IrMg2Si2(100) slab (#127), t_film = 6.2 Å | HSE12s+SOC | WF 3.54 eV
SnVSe4 (#10) | DFT (LDA) | magnetic moment 0.13 μB/atom
In2PSb(110) slab (#38), t_film = 9.1 Å | DFT-r2SCAN | WF 4.54 eV
RhTiAs (#157), Mn_Ti, on 1 of 9 sublattice sites | DFT-PBEsol | substitutional energy 2.02 eV